α-cristobalite SiO2(101) with 4.9 single silanols per nm², surface O atom (bonded to Si, and to Hf of the adsorbate; 0.4 Å below the adsorbate-free surface's top heavy atom) beside the adsorbed product of the step O-Hf(C5H5)(NMe2)2* + NH3 → O-Hf(C5H5)(NH2)(NMe2)* + HNMe2 (earlier: HfCp(NMe2)3 binds at O-H and loses NMe2 as HNMe2), coverage 0.61 per nm²; r²SCAN ΔSCF on r²SCAN+rVV10 geometries (remark: its lab check passed, but had no case like this; the product may have lower forms); core-level O 1s binding energy (from the vacuum level of the adsorbate-free surface, calibrated to one measured line): 536.75 eV; core-level O 1s binding-energy shift (relative to the substrate's own line): -1.22 eV; initial-state part of the O 1s shift (relative to the substrate's own line): -0.51 eV; final-state (screening) part of the O 1s shift (relative to the substrate's own line): -0.71 eV